| Compound | System | Method | Remark | Result |
|---|---|---|---|---|
| fluorosilicate glass (SiOF) with 7 atomic percent fluorine (model composition Si36F8O68) | one He atom, at one cell's lowest site, centred 2.91 Å from the nearest atom of the undisturbed glass, closest contact He to O 2.92 Å | rev-vdW-DF2 on r²SCAN+rVV10 geometries | not checked against measurements; the glass is a bond-switching model | solution energy (from the free gas, negative if bound) -0.05 eV |
| hydroxylated anatase TiO2(001) at a terminal OH coverage of 4.7 nm⁻² | surface Ti atom (bonded to 6 O; 1.5 Å below the adsorbate-free surface's top heavy atom) beside the adsorbed product of the step O-H* + MoO2Cl2 → O-MoO2Cl* + HCl, coverage 0.78 per nm² | HSE06 ΔSCF on r²SCAN+rVV10 geometries | its lab check passed, but had no case like this; the real surface's full reconstruction is left out; the product may have lower forms; less sure for a transition metal in a compound | core-level Ti 2p3/2 binding-energy shift (relative to the substrate's own line) -0.12 eV |
| the aqueous reaction SiF(CH3)2(OSiH3) + H2O → SiF(OH)(CH3)2 + SiH3(OH) | undissociated molecules at 1 mol/L in pure water, no explicit solvent | ωB97M-V/C-PCM//B3LYP-D4 | checked against only a few measurements | Gibbs energy of reaction at 25 °C 5.5 kJ/mol |
| amorphous SiO2 with 4.1 OH per nm² | band of the bend of OH bonded to Si (3 modes per cell) at the reacting site after the step O-H* + HfCl4 → O-HfCl3* + HCl, 1.5 nm² cell | PBEsol | such values missed their lab check in r2SCAN+rVV10; one small patch, and a learned potential made the glass; the product may have lower forms | harmonic wavenumber (intensity-weighted mean) 874 cm-1 |
| clean Cu2O(111) surface | ordered monolayer of the carboxylic acid C7H5F9O2 (R-COOH → RCOO* + H*, R = 1H,1H,2H,2H-perfluorohexyl, H* on a surface anion) | rev-vdW-DF2 | not checked against measurements; a non-stoichiometric surface may be more stable; a small difference, which magnifies errors; at one density or more, protons moved, so the layer isn't quite the equation's product; at one density or more, includes a rearrangement of the surface | reaction energy per added molecule (on going from 1.61 to 2.15 per nm², negative if favourable) -1.6 eV; reaction energy per added molecule (on going from 2.15 to 3.23 per nm², negative if favourable) -2.0 eV |
| sinoite (disilicon dinitride oxide) | defect pair of C incorporated on the N sublattice and a vacant N site, charge +3, spin 1/2, about C1 symmetry, nucleus: O with 2 Si at 1.61 to 1.64 Å, 2.76 Å from the atom with the most spin | DD-PBE0 on HSE06 geometries | - | isotropic ¹⁷O hyperfine coupling a -17.7 MHz; axial ¹⁷O hyperfine coupling b (A∥ = a + 2b) -3.33 MHz; quadrupole coupling eQVzz/h of ¹⁷O -5.34 MHz; net spin on the atom (in its Voronoi cell) 0.021 electrons |
| interstitial H near SiO2 on Si-strained Si0.75Ge0.25(110) | 0.6 Å into the Si0.75Ge0.25 from interface 2, bonded to 1 O at charge +1, bonded to 1 Si at charge -1 | HSE06 | one site in one model | net spin moment (charge state -1) 0.00 μB; length of the H atom's shortest bond, to Si (charge state -1) 1.515 Å; intrinsic atomic orbital (IAO) charge of the H atom (charge state -1) -0.16 e |
| an O vacancy holding one H in amorphous In2O3 | charge -1, with H bonded to In at 1.84 Å, In at 2.18 Å, and 2.68 Å from the nearest O | r2SCAN | a learned potential made the glass; this method's wavenumbers just missed their lab check | highest harmonic wavenumber of H 1383 cm-1; Bader charge of H -0.47 e |
| Zn–Pb pair (neutral atoms, isolated) | lowest electronic state found, the interaction energy over the bare nuclei's repulsion | scalar-relativistic r²SCAN | not checked against measurements | screening function (0.8 Å apart) 0.0120; screening function (0.9 Å apart) 0.00838; screening function (1 Å apart) 0.00588 |
| gaseous IrBr4 | name: iridium tetrabromide | ωB97M-V//ωB97X-D3(BJ) | not checked against measurements | anion vertical detachment energy 4.82 eV |
| amorphous ternary oxide containing indium and zinc in a mole ratio of 1 to 2 | Zn atom (bonded to 4 O; 3.98 Å from the defect) at an O vacancy holding two H (charge +2; as one H on metal and a hydroxyl; the missing O was bonded to 2 In and 2 Zn; nearest metals Zn at 2.0 Å, In at 2.1 Å, In at 2.6 Å, Zn at 3.0 Å and Zn at 3.0 Å) | HSE06 on r²SCAN geometries | such values missed their lab check; a learned potential made the glass | quadrupole coupling C_Q of ⁶⁷Zn 25.7 MHz |
| rock salt magnesia | O self-interstitial, charge -1, spin 1/2, about D3d symmetry, nucleus: Mg with 6 O at 2.11 to 2.17 Å, 2.63 Å from the atom with the most spin, mean of 2 alike | r²SCAN on HSE06 geometries | this charge is never the stable one | quadrupole coupling eQVzz/h of ²⁵Mg 2.56 MHz; net spin on the atom (in its Voronoi cell) 0.003 electrons |
| the gas-phase dissociation RuMe4 → RuMe3 + CH3 | - | CCSD(T)//ωB97X-D3(BJ) | not checked against measurements | bond dissociation energy at 0 K 2.69 eV |
| tetragonal (P4mm) KNbO3(001) sandwiched between short-circuited Rh(001) electrodes | 17 cation planes thick, ending in NbO2, fcc Rh strained to fit the film, abrupt single-domain model | r²SCAN+rVV10 | not checked against measurements; carriers spilled into the film in r2SCAN+rVV10, so barriers and fields reflect a pinned band edge, not the interface | out-of-plane polarization in the film's middle as a share of the bulk's 76 % |
| monoclinic hafnium dioxide | defect pair of N incorporated on the O sublattice and a H interstitial, charge +1, spin 1/2, on the O site with 3 Hf at a mean 2.08 Å, about C1 symmetry, nucleus: Hf with 6 O at 2.03 to 2.21 Å and 1 N at 2.50 Å, 2.5 Å from the atom with the most spin | HSE06 | this charge is never the stable one; the isotropic part lacks core polarization | isotropic ¹⁷⁷Hf hyperfine coupling a 5.25 MHz; axial ¹⁷⁷Hf hyperfine coupling b (A∥ = a + 2b) 5.92 MHz |
| gas-phase negative ion formation via e⁻ + GeFBr2 → GeFBr⁻ + Br | - | r²SCAN-D4//ωB97X-D3(BJ) | not checked against measurements | thermochemical threshold energy at 0 K 0.24 eV |